Within r²SCAN, silicon-doped wurtzite Al₀.₇₅Sc₀.₂₅N (6.25% of the cation sites) with 2.08% compensating cation vacancies (biaxially strained (+1%) (0001) film, single Al₃₂Sc₁₂Si₃N₄₈ SQS, coherent polarization reversal through the layered hexagonal phase) (remark: the same calculation in r2SCAN+rVV10 missed its lab check; real films switch at far lower fields) is found to have an intrinsic coercive field from the path's steepest slope (forward) of 23.5 MV/cm and an intrinsic coercive field from the path's steepest slope (backward) of 24.6 MV/cm.
polar orthorhombic (Pca21) Hf0.5Zr0.5O2 with Ti on 12.5% of the cation sites ((111) film at 0% biaxial strain, one quasi-random Hf14Zr14Ti4O64 cell, uniform polarization reversal with the polar and spacer layers swapping roles) was studied in r2SCAN+rVV10 (remark: this method missed its lab check; another path to the same state is lower; real films switch at far lower fields), where its intrinsic coercive field from the path's steepest slope (forward) equals 9.1 MV/cm and its intrinsic coercive field from the path's steepest slope (backward) equals 9.9 MV/cm.
polar orthorhombic (Pca21) ZrO2 with La on 6.25% of the cation sites and Mo on 3.12% of the cation sites (stress-free, one quasi-random Zr29La2MoO64 cell, uniform polarization reversal with oxygen crossing the cation planes, through Pbcm) was studied in LDA (remark: the same calculation in r2SCAN+rVV10 missed its lab check; real films switch at far lower fields), where its intrinsic coercive field from the path's steepest slope (forward) equals 14.3 MV/cm and its intrinsic coercive field from the path's steepest slope (backward) equals 14.7 MV/cm.
wz-AlN:Zn,Hf with 8.33% Zn and 8.33% Hf as percentages of all cation sites (biaxially strained (+1%) (0001) film, single Al₄₀Zn₄Hf₄N₄₈ SQS, coherent polarization reversal through the layered hexagonal phase) was studied in r²SCAN (remark: the same calculation in r2SCAN+rVV10 missed its lab check; real films switch at far lower fields), where its intrinsic coercive field from the path's steepest slope (forward) equals 27.3 MV/cm and its intrinsic coercive field from the path's steepest slope (backward) equals 27.2 MV/cm.